First-principles data

We ran DFT (PBEsol) on the trigonal ordered Ga$_{0.5}$Al$_{0.5}$As$_{0.5}$Sb$_{0.5}$(11$\bar{2}$0) surface (P3m1, #156) (4.2 Å film) and found that its ionization potential is 5.5 eV.
When neutral $\mathrm{Vac_{Pt}}$ in rhombohedral NiPtTe$_{2}$ (R3m, #160) (under +1.5% of biaxial strain in the (0001) plane, 28-atom cell, from the pure elements) is calculated with rev-vdW-DF2, the formation energy is 1.3 eV.
When neutral $\mathrm{Vac_{Se}}$ (next to 3 W) in hexagonal ordered W$_{0.5}$Mo$_{0.5}$Se$_{2}$ (P$\bar{6}$m2, #187) (24-atom cell, from the pure elements) is calculated with SevenNet-0+D3(BJ) (machine-learned potential), the formation energy is 3.1 eV.
When the AuCu3-type Pd$_{3}$La(111) surface (9.6 Å film) is calculated with DFT (PBEsol), the surface energy per unit area is 1.3 J m⁻².
When trigonal Mn$_{3}$CrTe$_{4}$ (P$\bar{3}$m1, #164) is calculated with DFT (r2SCAN) (remark: not the ground state), the near-Fermi-level density of states (DOS, window half-width ≈ 0.2 eV) is 0.350 states/eV per atom, the spin polarisation in the vicinity of the Fermi level is 13.95 % and the largest on-site spin moment is 3.904 μ_B.
We ran DFT (r2SCAN) on the rhombohedral Zr$_{2}$Hf$_{2}$N$_{3}$(11$\bar{2}$0) surface (R3m, #160) (8.1 Å film) and found that its near-Fermi-level density of states (DOS, window half-width ≈ 0.2 eV) is 0.523 states/eV per atom.
When monoclinic ordered Hf$_{0.5}$Ti$_{0.5}$NBr$_{0.25}$Cl$_{0.75}$ (Pm, #6) is calculated with DFT (LDA) (remark: doubtful: it includes the strain energy of another functional's geometry), the ΔE$_{mix}$ vs. P21/m HfTiN$_{2}$Cl$_{2}$ and P21/m HfTiN$_{2}$Br$_{2}$ is 6.264 meV/atom.
When the rhombohedral TaHfC$_{2}$(11$\bar{2}$0) surface (R$\bar{3}$m, #166) (7.9 Å film) is calculated with SevenNet-0 (machine-learned potential), the surface energy per unit area is 2.9 J m⁻².